According to r2SCAN meta-GGA, Ta at the coincidence interface of Mo(110) with bcc Ta(110) (substituting on the most open Mo site, one solute atom per 0.63 nm², matched at 9:8 surface cells, rotated by 19.5°, Ta strained by 1.1% and 1.1%) (remark: not checked against measurements; an idealized interface, with no sites tried inside the Ta; an atom of the conductor has entered the other material) has a segregation energy from a substitutional site in bulk Mo (negative if bound) of 0.81 eV.

At the ωB97M-V//PBE0-D3(BJ) level, the gas-phase reaction Ru(tmm)(CO)3 → Ru(CO)3 + tmm (tmm: trimethylenemethane) (remark: not checked against measurements; a species has a lower, rearranged form) shows a reaction enthalpy at 298 K of 442.4 kJ/mol.

According to rev-vdW-DF2, solid Si8H8O12 (SMILES O1[SiH]2O[SiH]3O[SiH]4O[SiH]1O[SiH]1O[SiH](O2)O[SiH](O3)O[SiH](O4)O1) (molecular crystal, space group R-3, 1 formula unit per primitive cell) has a density of 1.989 g/cm³, a lattice constant a of 9.020 Å, a lattice constant c of 15.095 Å and a lowest optical phonon wavenumber at Γ of 48 cm-1.

At the r2SCAN+rVV10 level, a free-standing (001) film of 6 cation layers cut from non-polar orthorhombic (Pbcn) HfO2 (indexed on a 4.9 × 5.7 × 5.2 Å cell, with 2 H2O taken up on each face per 28 Å² cell) (remark: not checked against measurements) shows an effective coordination number in cation layer 1 (counted from the surface, mean of both faces) of 5.9, an effective coordination number in cation layer 2 (counted from the surface, mean of both faces) of 5.9 and an effective coordination number in cation layer 3 (counted from the surface, mean of both faces) of 5.9.

At the rev-vdW-DF2 level, the reaction SiO* → O* + Si* on Mo(321) (remark: the barrier may be too low, as DFT didn't follow the whole path) shows a O-Si distance in the transition state (breaking bond) of 2.39 Å, a magnitude of the transition state's imaginary frequency (rigid slab) of 175 cm-1, a net Bader charge on the adsorbate in the transition state of -1.13 e and a zero-point correction to the forward barrier of -0.03 eV.

According to scalar-relativistic r2SCAN, an isolated neutral S–Ba atom pair (lowest electronic state located, positive if the negative end points away from Ba) has a dipole moment (0.6 Å apart) of 0.34 D, a dipole moment (0.7 Å apart) of 2.51 D, a dipole moment (0.8 Å apart) of 3.73 D, a dipole moment (0.9 Å apart) of 2.37 D, a dipole moment (1 Å apart) of 1.90 D and a dipole moment (1.1 Å apart) of 1.73 D.

According to HSE06 on r2SCAN geometries, a Zn atom (bonded to 4 O; 3.12 Å from the defect) at interstitial H (charge -1; as H on metal; nearest metals Ga at 1.6 Å, Ga at 2.1 Å, Ga at 2.9 Å, Zn at 3.1 Å and Zn at 3.2 Å) in amorphous Ga-Zn-O with Ga:Zn = 2:1 (remark: such values missed their lab check; a learned potential made the glass; usually not the lowest form at this charge; includes a lasting rearrangement of the glass) has a quadrupole coupling C_Q of ⁶⁷Zn of -18.5 MHz.

At the r2SCAN+rVV10//rev-vdW-DF2 level, the reaction CH3NCH* → CH3NC* + H* on Ru(0001) (remark: not checked against measurements) shows a reaction energy (each species adsorbed separately) of -0.02 eV.

According to PBE0-D3(BJ)/SMD//B3LYP-D4, the aqueous reaction of water with SiF3-N(SiH3)2 (a model cluster for silicon nitride) that breaks the Si–N bond with the help of H2PO4⁻ (3 extra explicit H2O, [etchant] = 1 M, associative pathway) (remark: this method missed its lab check; another path, with a much lower barrier, may be taken instead; ωB97M-V's Si-N barriers are far below those from measured etch rates) has a Gibbs energy barrier at 25 °C (largest rise from the reactants or any minimum reached first, even off the path) of 46.5 kJ/mol and a log10 of the Eyring rate per bond in s⁻¹ (25 °C, 1 mol/L of etchant) of 4.7.

According to r2SCAN+rVV10, monoclinic (P21/c) HfO2 with Y on 12.5% of the cation sites, Ti on 6.25% of the cation sites and compensating vacancies on 3.12% of the O sites (stress-free, one quasi-random Hf26Y4Ti2O62 cell) has a density of 9.106 g/cm³ and an effective polar phonon frequency of 331 cm-1.

According to CCSD(T)//ωB97X-D3(BJ), the gas-phase dissociative ionization e⁻ + AlMe(OH2) → Al(OH2)⁺ + CH3 + 2 e⁻ (remark: not checked against measurements) has a thermochemical threshold energy at 0 K of 8.09 eV.

According to optB88-vdW//rev-vdW-DF2, CuI* + * → Cu* + I* on Cu(111), with * a surface site (remark: the same calculation in rev-vdW-DF2 missed its lab check) has an activation barrier from the adsorbed reactant of 0.12 eV and an energy of the transition state relative to the gas-phase reactant of -2.49 eV.

At the PBEsol ΔSCF on HSE06 geometries level, an O atom (bonded to 2 Si at 1.69 to 1.70 Å with an angle of 151°; 5.3 Å into the amorphous SiO2 from the interface) in a stack of SiO2 on a 4H-SiC(1-100) substrate (remark: atoms' shifts narrowly missed their lab check; one small model of the interface) shows a core-level O 1s binding-energy shift (relative to the mean line inside the amorphous SiO2) of 0.35 eV, an initial-state part of the O 1s shift (relative to the mean line inside the amorphous SiO2) of 0.46 eV and a final-state (screening) part of the O 1s shift (relative to the mean line inside the amorphous SiO2) of -0.11 eV.

At the PBE0-D3(BJ)//ωB97M-V level, the gas-phase reaction Mo(O)Et4 → Mo(O)HEt3 + C2H4 (remark: not checked against measurements) shows an activation enthalpy at 298 K (one step) of 100.4 kJ/mol.

At the LAK ΔSCF on r2SCAN geometries level, the mean line of the regular O atoms 3 to 5.5 Å from the metal in the amorphous Al2O3 in a stack of amorphous Al2O3 sandwiched between two W(110) electrodes (remark: one small model of the interface; the stack has a lower, rebuilt form; the oxide's binding energies are probably too high) shows a core-level O 1s binding energy (from the Fermi level, calibrated to one measured line) of 531.98 eV.

According to ωB97M-V//ωB97X-D3(BJ), the gas-phase dissociative ionization e⁻ + HfCpBr2 → HfCpBr⁺ + Br + 2 e⁻ (remark: not checked against measurements) has a thermochemical threshold energy at 0 K of 10.97 eV.

According to HSE06-D3//r2SCAN+rVV10, MoO2Cl2 on a clean silicon (100) surface, p(2×2) reconstruction with asymmetric (buckled) dimers (molecular adsorption, coverage 0.85 nm⁻²) (remark: the same calculation in r2SCAN+rVV10 missed its lab check; at best metastable, as a reacted form is lower in r2SCAN+rVV10) has an adsorption energy (negative if bound) of -3.43 eV.

At the r2SCAN+rVV10 level, the removal of one surface atom as NH3(g) on β-Si3N4(0001) surface with NH2 and NH densities of 6.0 and 6.0 per nm², after 0.7 HCl per nm² were adsorbed (cell area 1.50 nm²) (remark: not checked against measurements; an upper bound) shows a removal energy (at the easiest site found, with any ligands taken from the surface) of 0.65 eV.

According to ωB97M-V//ωB97X-D3(BJ), gaseous NiF(dmap) (name: (1-dimethylamino-2-propoxo)fluoronickel) (remark: not checked against measurements; the double hybrid and the other functionals disagree) has a vertical electron affinity of 0.48 eV.

At the HSE06 on r2SCAN geometries level, an O atom (neighbours In at 2.15 Å (which has 3 O), In at 2.17 Å (5 O), In at 2.19 Å (5 O), In at 2.37 Å (6 O); 2.45 Å from the defect) at an O vacancy (charge 0; the missing O was bonded to 3 In; nearest metals In at 1.5 Å, In at 1.9 Å, In at 2.6 Å, In at 3.0 Å and In at 3.5 Å) in amorphous InGaZnO_x (In/Ga/Zn molar ratio 10/1/1) (remark: such values missed their lab check; a learned potential made the glass) shows a quadrupole coupling C_Q of ¹⁷O of 1.74 MHz and a field-gradient asymmetry η of 0.41.

According to PBE0-D3(BJ)//ωB97X-D3(BJ), the gas-phase DEA pathway of FeBr(CO)2 with FeBr(CO)⁻ as the ionic fragment and CO as the neutral fragment (remark: not checked against measurements; a ground state's spin is unsure) has a thermochemical threshold energy at 0 K of -0.53 eV.

At the ωB97M-V//ωB97X-D3(BJ) level, the gas-phase ion-pair formation e⁻ + CrO2(NH2)2 → CrO2(NH2)⁻ + NH2⁺ + e⁻ (remark: not checked against measurements; unsure, as CCSD(T) disagrees; the double hybrid and the other functionals disagree; a structure keeps a stray imaginary mode) shows a thermochemical threshold energy at 0 K of 11.24 eV.

At the HSE06 ΔSCF on r2SCAN+rVV10 geometries level, a surface Si atom (bonded to H and 3 O; 1.4 Å below the adsorbate-free surface's top heavy atom) beside reacted Si2H6 (split into H5Si2 (on O) and H (on Si)) on SiO2 (amorphous, dried, strained and exposed Si, free OH: 1.4/nm²) (surface concentration Γ = 0.69 nm⁻²) (remark: its lab check passed, but had no case like this; one small patch, and a learned potential made the glass; the surface is metastable, as it has a lower form; other products may be lower) shows a core-level Si 2p3/2 binding energy (from the vacuum level of the adsorbate-free surface, calibrated to one measured line) of 108.57 eV and a core-level Si 2p3/2 binding-energy shift (relative to the substrate's own line) of -0.28 eV.

According to RPBE on r2SCAN geometries, Al migration by the vacancy mechanism in TaC [Fm-3m] (on Ta's site, paired with a vacancy of Ta) (remark: not checked against measurements; activation energies built on it missed their lab check) has a migration barrier (in all three dimensions) of 4.80 eV and a top of the highest hop in which the guest moves (above the lowest guest-vacancy pair) of 2.02 eV.

At the B2GP-PLYP-D3(BJ)//ωB97X-D3(BJ) level, the gas-phase dissociative ionization e⁻ + SiEt(NMe2)3 → SiEt(NMe2)2⁺ + NMe2 + 2 e⁻ (remark: not checked against measurements) shows a thermochemical threshold energy at 0 K of 9.15 eV.

At the PBEsol on rescaled r2SCAN geometries level, a free-standing 0.64 nm thick (001) film of orthorhombic titanium silicide (TiSi2) [Fddd, no. 70] (a < b < c setting, 3 atomic layers thick, ordered Cl adlayer on the top surface at 5.1 atoms/nm², T = 300 K, transport along [1-10]) (remark: not checked against measurements) shows a ballistic conductance per width of 4.98 G₀/nm, a ballistic conductance per cross-sectional area of 0.606 ×10¹⁵ S/m², a ratio to the bulk's ballistic conductance per area of 0.971, a ratio to the bulk's conductivity (at the same constant relaxation time) of 0.452 and a ratio to the clean film's ballistic conductance (along the same crystal direction) of 1.19.

At the RPBE//rev-vdW-DF2 level, the reaction Al(N(CH3)2)Cl* → Al(N(CH3)2)* + Cl* on Al/Ni-terminated NiAl(110) (remark: this method puts whole depositions too far uphill) shows a reaction energy (each species adsorbed separately) of 0.79 eV.

At the binary-encounter-Bethe (BEB) theory on Hartree-Fock orbitals with an ωB97M-V threshold level, gaseous CoClBr (name: bromochlorocobalt) (remark: not checked against measurements; Hartree-Fock's electronic state may differ from DFT's) shows a peak total electron-impact ionization cross section of 9.75 Å² and an electron energy at the peak of the ionization cross section of 70 eV.

According to ωB97M-V//ωB97X-D3(BJ), the gas-phase ion-pair formation e⁻ + ZnMe(OSiMe3) → Zn(OSiMe3)⁺ (rearranged) + CH3⁻ + e⁻ (remark: not checked against measurements) has a thermochemical threshold energy at 0 K of 9.26 eV.

At the transition-state theory on ωB97M(2)//PBE0-D3(BJ) level, the gas-phase reaction ZnH(OtBu) → Zn + tBuOH (remark: not checked against measurements) shows a log10 of the high-pressure rate constant in s⁻¹ (200 °C) of -16.0, a log10 of the high-pressure rate constant in s⁻¹ (300 °C) of -10.7 and a log10 of the high-pressure rate constant in s⁻¹ (400 °C) of -7.0.

According to HSE06 hybrid DFT, substitutional defect Al_Mo in an unsupported 2H-MoTe2 sheet one monolayer thick (remark: the spin is unsure; such sites, shapes and spins missed their lab check) has a net spin moment (charge +1) of 4 μB and a net spin moment (charge 0) of 3 μB.

According to HISS, interstitial fluorine in amorphous indium zinc oxide (In:Zn = 5:1) (EF − E_CBM = 0, Δμ = 0 with respect to ½F2) (remark: a learned potential made the glass; not checked against measurements) has a standard deviation over sites of the formation energy (charge -1) of 0.32 eV.